First-principles data

With r2SCAN, we obtain for an In atom (bonded to 5 O and 1 H; to 6 O without the defect; 2.07 Å from the defect) at an O vacancy holding two H (charge +2; as one H on metal and a hydroxyl; the missing O was bonded to 2 In, 1 Ga and 1 Zn; nearest metals Ga at 2.0 Å, In at 2.2 Å, Zn at 2.5 Å, In at 2.5 Å and Zn at 3.2 Å) in amorphous form of InGaZnO4 (remark: such values missed their lab check, which had only other elements; a learned potential made the glass) an indium-115 quadrupolar coupling C_Q of 153 MHz and a quadrupolar asymmetry of 0.69.